Calculated properties

Ag2Cu2Al (space group I4mm), (110) surface, 4.2 Å film / PBE+D4 (remark: doubtful: it includes the strain energy of another functional's geometry) / surface energy per unit area: 1.55 J m⁻²
CdZn2Se3(11-20) surface (space group P3m1), slab thickness = 4.0 Å / LDA / surface energy per unit area: 0.40 J m⁻²
NbCd3(111) surface (space group Pm-3m), slab thickness = 12.2 Å / PBE (remark: doubtful: it includes the strain energy of another functional's geometry) / surface energy per unit area: 1.29 J m⁻²
AlB3P2As2(11-20) surface (space group R3m), slab thickness = 3.4 Å / PBE+D3(BJ) (remark: doubtful: it includes the strain energy of another functional's geometry) / surface energy per unit area: 1.15 J m⁻²
WC-type TaN(11-20) surface, slab thickness = 7.4 Å / PBE / surface energy per unit area: 3.07 J m⁻²
Ru2Pt2NiAl5(110) surface (space group P4mm), slab thickness = 8.7 Å / PBEsol (remark: doubtful: it includes the strain energy of another functional's geometry) / surface energy per unit area: 1.95 J m⁻²
CuZnSn(110) surface (space group Fmmm), slab thickness = 9.1 Å / PBE / surface energy per unit area: 0.64 J m⁻²
W2AlN(10-10) surface (space group P63/mmc), slab thickness = 7.4 Å / PBE / surface energy per unit area: 2.50 J m⁻²
defect stannite ZnIn2Se4(101) surface (space group I-42m), slab thickness = 5.1 Å / PET-MAD-S 1.6+D3(BJ) (machine-learned potential) / surface energy per unit area: 0.49 J m⁻²
rutile GeO2(100) surface, slab thickness = 6.6 Å / PBEsol / surface energy per unit area: 1.06 J m⁻²
o-HfO2(100) surface (space group Pca21), slab thickness = 5.3 Å / PET-OMAD-S (machine-learned potential) (remark: doubtful: the cells may differ in a second way, such as a distortion that only some of them made, so their differences needn't come from the stated change) / surface energy per unit area: 1.33 J m⁻²
PtPdSe4 (space group P21/c), (001) surface, 11.8 Å film / PBE (remark: doubtful: it includes the strain energy of another functional's geometry) / surface energy per unit area: 0.52 J m⁻²